Calculated properties

- amorphous InGaZnO_x (In/Ga/Zn molar ratio 2/3/1), O atom (neighbours Ga at 1.86 Å (which has 4 O), Zn at 1.88 Å (4 O), In at 2.10 Å (6 O)), non-defective cell, melt-quench realization 8, spectrum broadened by 1 eV, photon energies calibrated using the experimental ZnO peak: LAK with a full core hole on r2SCAN geometries (remark: such values missed their lab check; a learned potential made the glass) onset of the O K-edge absorption (where the cross-section reaches 0.25 Mb) 532.07 eV, centroid of the O K-edge absorption (over 528 to 548 eV) 538.38 eV, peak energy of the O K-edge absorption (1st of 2 peaks) 533.9 eV, peak energy of the O K-edge absorption (2nd of 2 peaks) 538.7 eV
- amorphous indium-zinc oxide (1:5 In:Zn), O atom (neighbours Zn at 1.91 Å (which has 4 O), Zn at 1.96 Å (4 O), Zn at 2.01 Å (4 O), Zn at 2.24 Å (4 O)), non-defective cell, melt-quench realization 4, spectrum broadened by 1 eV, photon energies calibrated using the experimental ZnO peak: r2SCAN with a full core hole (remark: such values missed their lab check; a learned potential made the glass) onset of the O K-edge absorption (where the cross-section reaches 0.25 Mb) 531.67 eV, centroid of the O K-edge absorption (over 528 to 548 eV) 538.42 eV, peak energy of the O K-edge absorption (1st of 3 peaks) 534.8 eV, peak energy of the O K-edge absorption (2nd of 3 peaks) 543.4 eV, peak energy of the O K-edge absorption (3rd of 3 peaks) 547.2 eV
- amorphous gallium-zinc oxide (2:1 Ga:Zn), O atom (neighbours Ga at 1.90 Å (which has 4 O), Zn at 1.98 Å (4 O), Zn at 2.05 Å (4 O), Zn at 2.10 Å (4 O); 1.75 Å from the defect) at an O vacancy (charge +2; the missing O was bonded to 2 Ga and 2 Zn; nearest metals Ga at 1.8 Å, Zn at 2.3 Å, Zn at 2.6 Å, Ga at 2.6 Å and Zn at 3.0 Å), 1 eV broadening applied, energy calibrant: measured ZnO peak: r2SCAN with half a core hole (remark: such values missed their lab check; a learned potential made the glass; includes a lasting rearrangement of the glass) onset of the O K-edge absorption (where the cross-section reaches 0.25 Mb) 531.90 eV, centroid of the O K-edge absorption (over 528 to 548 eV) 538.85 eV, peak energy of the O K-edge absorption (1st of 3 peaks) 533.3 eV, peak energy of the O K-edge absorption (2nd of 3 peaks) 537.7 eV, peak energy of the O K-edge absorption (3rd of 3 peaks) 542.3 eV
- amorphous InGaZnO_x (In/Ga/Zn molar ratio 2/1/1), mean spectrum of 8 random O atoms, non-defective cell, melt-quench realization 7, spectrum broadened by 1 eV, photon energies calibrated using the experimental ZnO peak: r2SCAN with a full core hole (remark: such values missed their lab check; a learned potential made the glass) onset of the O K-edge absorption (where the cross-section reaches 0.25 Mb) 531.84 eV, centroid of the O K-edge absorption (over 528 to 548 eV) 538.43 eV, peak energy of the O K-edge absorption (1st of 2 peaks) 533.6 eV, peak energy of the O K-edge absorption (2nd of 2 peaks) 536.5 eV
- amorphous gallium-zinc oxide (5:1 Ga:Zn), O atom (neighbours Ga at 1.89 Å (which has 4 O), Ga at 1.92 Å (4 O), Ga at 1.97 Å (6 O), Zn at 2.07 Å (6 O)), non-defective cell, melt-quench realization 3, spectrum broadened by 1 eV, photon energies calibrated using the experimental ZnO peak: LAK with a full core hole on r2SCAN geometries (remark: such values missed their lab check; a learned potential made the glass) onset of the O K-edge absorption (where the cross-section reaches 0.25 Mb) 533.42 eV, centroid of the O K-edge absorption (over 528 to 548 eV) 539.08 eV, peak energy of the O K-edge absorption (1st of 3 peaks) 535.5 eV, peak energy of the O K-edge absorption (2nd of 3 peaks) 538.5 eV, peak energy of the O K-edge absorption (3rd of 3 peaks) 542.8 eV
- amorphous indium-gallium oxide (1:5 In:Ga), O atom (neighbours Ga at 1.82 Å (which has 4 O), Ga at 1.90 Å (4 O), In at 2.14 Å (5 O)), non-defective cell, melt-quench realization 8, spectrum broadened by 1 eV, photon energies calibrated using the experimental ZnO peak: r2SCAN with a full core hole (remark: such values missed their lab check; a learned potential made the glass) onset of the O K-edge absorption (where the cross-section reaches 0.25 Mb) 532.37 eV, centroid of the O K-edge absorption (over 528 to 548 eV) 538.79 eV, peak energy of the O K-edge absorption (1st of 4 peaks) 534.4 eV, peak energy of the O K-edge absorption (2nd of 4 peaks) 538.0 eV, peak energy of the O K-edge absorption (3rd of 4 peaks) 541.3 eV, peak energy of the O K-edge absorption (4th of 4 peaks) 547.2 eV
- amorphous gallium-zinc oxide (1:1 Ga:Zn), O atom (neighbours Ga at 1.81 Å (which has 4 O), Zn at 1.89 Å (4 O), Zn at 1.90 Å (4 O)), non-defective cell, melt-quench realization 3, spectrum broadened by 1 eV, photon energies calibrated using the experimental ZnO peak: LAK with a full core hole on r2SCAN geometries (remark: such values missed their lab check; a learned potential made the glass) onset of the O K-edge absorption (where the cross-section reaches 0.25 Mb) 532.14 eV, centroid of the O K-edge absorption (over 528 to 548 eV) 538.48 eV, peak energy of the O K-edge absorption (1st of 2 peaks) 535.1 eV, peak energy of the O K-edge absorption (2nd of 2 peaks) 540.1 eV
- amorphous InGaZnO_x (In/Ga/Zn molar ratio 2/1/2), O atom (neighbours Zn at 1.94 Å (which has 4 O), Zn at 1.95 Å (5 O), Zn at 1.96 Å (4 O), Zn at 2.02 Å (4 O)), non-defective cell, melt-quench realization 5, spectrum broadened by 1 eV, photon energies calibrated using the experimental ZnO peak: r2SCAN with a full core hole (remark: such values missed their lab check; a learned potential made the glass) onset of the O K-edge absorption (where the cross-section reaches 0.25 Mb) 532.56 eV, centroid of the O K-edge absorption (over 528 to 548 eV) 538.71 eV, peak energy of the O K-edge absorption (1st of 2 peaks) 535.8 eV, peak energy of the O K-edge absorption (2nd of 2 peaks) 542.6 eV
- amorphous In-Ga-Zn oxide (In:Ga:Zn = 1:2:1), O atom (neighbours Ga at 1.83 Å (which has 4 O), Zn at 1.90 Å (4 O), In at 2.13 Å (5 O)), defect-free, quenched sample 6, 1 eV broadening, energy scale calibrated to ZnO's measured peak: r2SCAN with a full core hole (remark: such values missed their lab check; a learned potential made the glass) onset of the O K-edge absorption (where the cross-section reaches 0.25 Mb) 531.95 eV, centroid of the O K-edge absorption (over 528 to 548 eV) 538.66 eV, peak energy of the O K-edge absorption (the only peak) 537.3 eV
- amorphous gallium-zinc oxide (1:5 Ga:Zn), O atom (neighbours Ga at 1.82 Å (which has 4 O), Zn at 1.93 Å (4 O), Zn at 1.96 Å (3 O); 2.5 Å from the defect) at an O vacancy (charge 0; the missing O was bonded to 1 Ga and 3 Zn; nearest metals Zn at 1.5 Å, Zn at 1.6 Å, Zn at 1.6 Å, Ga at 2.6 Å and Zn at 3.2 Å), 1 eV broadening applied, energy calibrant: measured ZnO peak: LAK with a full core hole on r2SCAN geometries (remark: such values missed their lab check; a learned potential made the glass) onset of the O K-edge absorption (where the cross-section reaches 0.25 Mb) 531.38 eV, centroid of the O K-edge absorption (over 528 to 548 eV) 538.69 eV, peak energy of the O K-edge absorption (1st of 4 peaks) 533.9 eV, peak energy of the O K-edge absorption (2nd of 4 peaks) 537.4 eV, peak energy of the O K-edge absorption (3rd of 4 peaks) 542.0 eV, peak energy of the O K-edge absorption (4th of 4 peaks) 544.0 eV
- amorphous In-Ga oxide (In:Ga = 2:1), O atom (neighbours Ga at 1.90 Å (which has 5 O), Ga at 2.01 Å (5 O), In at 2.10 Å (6 O), In at 2.33 Å (6 O)), defect-free, quenched sample 8, 1 eV broadening, energy scale calibrated to ZnO's measured peak: LAK with a full core hole on r2SCAN geometries (remark: such values missed their lab check; a learned potential made the glass) onset of the O K-edge absorption (where the cross-section reaches 0.25 Mb) 532.48 eV, centroid of the O K-edge absorption (over 528 to 548 eV) 538.73 eV, peak energy of the O K-edge absorption (1st of 2 peaks) 534.6 eV, peak energy of the O K-edge absorption (2nd of 2 peaks) 541.1 eV
- amorphous Ga-Zn oxide (Ga:Zn = 1:2), O atom (neighbours Zn at 1.93 Å (which has 4 O), Zn at 1.97 Å (4 O), Zn at 2.02 Å (4 O), Ga at 2.07 Å (5 O)), defect-free, quenched sample 7, 1 eV broadening, energy scale calibrated to ZnO's measured peak: LAK with a full core hole on r2SCAN geometries (remark: such values missed their lab check; a learned potential made the glass) onset of the O K-edge absorption (where the cross-section reaches 0.25 Mb) 532.13 eV, centroid of the O K-edge absorption (over 528 to 548 eV) 538.65 eV, peak energy of the O K-edge absorption (1st of 2 peaks) 534.2 eV, peak energy of the O K-edge absorption (2nd of 2 peaks) 539.0 eV